DFT results

crystal	symmetry	system	theory	theoretical smallest direct gap [eV]
PdSiSe	Pca21	lattice fixed to that of PdSiS	HSE12	1.453
PbCdTe2	C2/m	on the lattice of PbZnTe2	HSE	1.254